## ferroelectric TaLiO3 (R3c)
HSE06@PBE results
theoretical band gap: 5.65 eV
observed: band gap 4.7 eV

## TiNbB2 (titanium niobium boride) (Amm2), (010)-oriented surface, 4.9 Å thick film
r2SCAN+rVV10+SOC results
DOS within ~0.2 eV of EF: 0.917 states/eV per atom

## BaZrAl4Si2Ge2 (P2/m)
MACE-MPA-0 (machine-learned potential) results
Hill-averaged shear modulus GH: 30.66 GPa
aggregate Young's modulus Y (VRH): 80.02 GPa
largest normal-mode wavenumber at the simulation cell's Brillouin-zone center: 379.2 cm^-1
alloy formation enthalpy from the P2/m parent compounds BaZrAl4Ge4 and BaZrAl4Si4: 13.25 meV/atom
polycrystalline Poisson's ratio ν (Hill average): 0.305
polycrystalline P-wave velocity: 5.123 km s⁻¹

## As2Sb2SeTe2S3, atomically thin sheet
revPBE results
remark: doubtful
electron affinity (EA): 5.01 eV

## Ge3SiO8 (C2), neutral Ge vacancy (site 2 of 2), 24-atom cell
r²SCAN results
net spin magnetic moment per cell: 4 Bohr magnetons
largest on-site spin moment: 0.848 Bohr magnetons

## TiNbAlC (titanium niobium aluminum carbide) (P-3m1), neutral interstitial carbon (C(i)), 32-atom simulation cell, with respect to the elemental phases
SevenNet-0 (machine-learned potential) results
ΔEf: 1.04 eV

## ZrCuSiAs (P4/nmm), neutral Cu vacancy, 32-atom cell, from the pure elements
PBE results
remark: doubtful: it includes the strain energy of another functional's geometry
ΔEf: -0.13 eV

## Ge2Si(11-20) surface (P3m1), H-terminated 5.9 Å slab
PBEsol results
electron affinity (EA): 3.21 eV

## Ga4ScAlN6 (gallium scandium aluminum nitride) (Cm), phosphorus substitutional on nitrogen (P(N)) (site 2 of 6), 1/18 substitution
r²SCAN results
substitution energy E_sub: 3.78 eV

## K2MgCrF6 (potassium magnesium chromium fluoride) (I4/mmm)
vdW-DF-cx+U results
me*: 3.28 m0

## rhombohedral CrCl3 (R-3), neutral chlorine-site vacancy (V(Cl)), supercell of 32 atoms, under chromium-rich conditions
LDA results
remark: doubtful: it includes the strain energy of another functional's geometry
ΔEf: 1.49 eV

## Ga5AlP6 (P3m1)
HSEsol results
theoretical largest energy gap near the Fermi level: 2.103 eV
theoretical energy of the lowest unoccupied state relative to the highest occupied state: 2.103 eV

## HfZrTi6O16 (hafnium zirconium titanium oxide) (Pmmm)
LDA+U results
remark: doubtful
me*: 1.01 m0

## NaSbTe2 (R-3m), neutral interstitial tellurium (Te(i)), 28-atom simulation cell, with respect to the elemental phases
PBE results
remark: doubtful: it includes the strain energy of another functional's geometry
ΔEf: 2.05 eV

## SrCa7 intermetallic (P-6m2)
PET-OMAD-S (machine-learned potential) results
V/N: 41.9 Å³/atom

## GaAlN2 (gallium aluminum nitride) (P4/mmm), neutral gallium-site vacancy (V(Ga)), in-plane strain: +0.8% biaxial, plane: (001), cell size: 32 atoms, μi = μi(pure element)
SevenNet-l3i5+D3(BJ) (machine-learned potential) results
ΔEf: 4.30 eV

## NiAg (R-3m), (10-10) surface, 3.9 Å film
PBEsol results
remark: doubtful
DOS within ~0.2 eV of EF: 1.513 states/eV per atom

## Au(110) surface, 5.7 Å thick film
r²SCAN results
surface energy: 1.07 J m-2
observed: Au (Fm-3m): mean surface energy 1.41 J/m² (at melting point, in vacuum, zero creep)

## In2PAs (P3m1), neutral arsenic on the phosphorus site (As(P)), calculated in a cell of 36 atoms
PBEsol results
average nearest-neighbor outward relaxation at the defect site: 0.062 Å
max. displacement of host atoms: 0.075 Å

## SiGe (P3m1), neutral germanium-site vacancy (V(Ge)) (site 1 of 4), supercell of 32 atoms, under germanium-rich conditions
LDA results
remark: doubtful: it includes the strain energy of another functional's geometry
ΔEf: 2.83 eV

## WMo3S8 (tungsten molybdenum sulfide) (Imm2)
PBE+D3(BJ) results
unit-cell parameter a: 3.150 Å
lattice parameter b: 24.16 Å
c: 5.456 Å

## NbO (niobium oxide) (Pm-3m), (110)-oriented surface, 13.8 Å thick film
SevenNet-0 (machine-learned potential) results
surface energy: 1.56 J m-2

## BiSb3Se2Te2S2 (Cm)
PET-OMAD-S+D3(BJ) (machine-learned potential) results
V/N: 26.4 Å³/atom

## Ta3NbO10 (tantalum niobium oxide) (Amm2)
RPBE results
theoretical band gap: 2.76 eV